Simulation summary

With r²SCAN+U+rVV10, we obtain for RbPbVCl₆ (space group P312) a hole effective mass m_h* in the (001) plane of 2.3 mₑ and a hole effective mass along c of 12 mₑ.

Calculations on LiAu₂F₈ (space group C2/m) with r²SCAN+rVV10 yield a valence-band hole effective mass at an angle of 3° to a of 3.9 mₑ, a hole eff. mass (b direction) of 4.8 mₑ and a hole mass 3° off the ab-plane normal of 18 mₑ.

With r²SCAN+rVV10, we obtain for LaSiTe₃ (space group P2₁/c) a hole mass 4° off the ab-plane normal of 0.51 mₑ, a hole eff. mass (b direction) of 1.1 mₑ and a valence-band hole effective mass at an angle of 4° to a of 3.1 mₑ.

With r²SCAN+U, we obtain for Zn₂FeTa₂O₈ (space group C2/c) a hole eff. mass (b direction) of 34 mₑ.

Calculations on KPdCl₃ (space group C2/m) with r²SCAN+rVV10 yield a hole effective mass along c of 4.1 mₑ and a hole eff. mass (b direction) of 11 mₑ.

Calculations on CaGd₂S₂F₄ (space group I4/mmm) with r²SCAN yield a hole effective mass m_h* in the (001) plane of 0.47 mₑ.

Calculations on double perovskite Sr₂FeWO₆ with r²SCAN+U yield a hole eff. mass (b direction) of 2.0 mₑ.

With r²SCAN, we obtain for K₂Cr₂TiS₆ (space group C2/m) a hole effective mass along a of 0.73 mₑ, a hole eff. mass (b direction) of 0.98 mₑ and a hole effective mass perpendicular to the ab plane of 41 mₑ.

Calculations on Rb2Cr2O7 (space group P21/c) with r²SCAN yield a hole eff. mass (b direction) of 21 mₑ.

With r²SCAN+rVV10, we obtain for (H₃O)ReO₄ (space group P1̄) a hole effective mass along a direction 13° from [11̄1] of 4.1 mₑ, a hole effective mass along a direction 8° from [111̄] of 6.0 mₑ and a hole effective mass along a direction 13° from [11̄1̄] of 17 mₑ.

With r²SCAN, we obtain for SrCa₂RhO₅ (space group Immm) a hole eff. mass (b direction) of 4.8 mₑ and a hole effective mass along a of 5.6 mₑ.

Calculations on SrMgSn₂Cl₈ (space group P2/m) with r²SCAN+rVV10 yield a hole effective mass along a direction 19° from [101] of 0.58 mₑ, a hole effective mass along a direction 21° from [101̄] of 2.5 mₑ and a hole eff. mass (b direction) of 3.6 mₑ.